Simulation summary

| Crystal | System | Method | Remark | Result |
|---|---|---|---|---|
| (0001)-oriented α-Al2O3 with its surface hydroxylated to 15.3 bridging OH per nm² | Br atom (bonded to Sn; accepting an H bond from O; one of 4 alike) of intact adsorbed SnBr4, surface concentration Γ = 0.73 nm⁻² | r2SCAN on r2SCAN+rVV10 geometries | a bond of the surface opens | Bader charge of Br (ground state) -0.48 e; range of the initial-state Br 3d5/2 shifts over the like atoms (highest less lowest) 0.15 eV |
| clean Cu(111) | Br atom (bonded to Ti, and to 2 Cu of the surface; one of 2 alike) of intact adsorbed TiBr4, surface concentration Γ = 1.14 nm⁻² | r2SCAN on r2SCAN+rVV10 geometries | - | Bader charge of Br (ground state) -0.53 e; Bader charge of Br (with the core hole, counting its charge) -0.02 e; adsorbate's gain of Bader electrons with the core hole (which overstates the charge transfer) 0.65 |
| aminated monoclinic HfO2(001), with 3.8 bridging NH2 and 3.8 bridging OH per nm² | Br atom (bonded to Hf of the surface; accepting an H bond from N, accepting 2 H bonds from O) of reacted HBr (split into Br (on Hf) and H (on O)), coverage 0.95 per nm² | r2SCAN on r2SCAN+rVV10 geometries | the surface is metastable, as it has a lower form; other products may be lower | Bader charge of Br (ground state) -0.71 e; Bader charge of Br (with the core hole, counting its charge) 0.06 e; adsorbate's gain of Bader electrons with the core hole (which overstates the charge transfer) 0.23 |
| bare NiAl(110) | Br atom (in Br3Si; bonded to Si, and to Al of the surface) of reacted SiBr4 (split into Br3Si (on Al and Ni) and Br (on Al and Ni)), coverage 1.08 per nm² | r2SCAN on r2SCAN+rVV10 geometries | other products may be lower | Bader charge of Br (ground state) -0.69 e; Bader charge of Br (with the core hole, counting its charge) -0.07 e; adsorbate's gain of Bader electrons with the core hole (which overstates the charge transfer) 0.64 |
| clean Si(100)-p(2×2) surface with asymmetric dimers | Br atom (bonded to Si of the surface) of reacted HBr (split into Br (on Si) and H (on Si)), surface concentration Γ = 0.85 nm⁻² | r2SCAN on r2SCAN+rVV10 geometries | other products may be lower | Bader charge of Br (ground state) -0.68 e; Bader charge of Br (with the core hole, counting its charge) 0.03 e; adsorbate's gain of Bader electrons with the core hole (which overstates the charge transfer) 0.29 |